## O vacancy with added F near the interface of monoclinic HfO2(001) on amorphous SiO2, defect depth 0.8 Å from interface 2, host m-HfO2
r2SCAN results
remark: one site in one model; the same calculation in HSE06 missed its lab check
height of the +1/0 charge-state transition level above the valence band maximum of monoclinic HfO2: 4.32 eV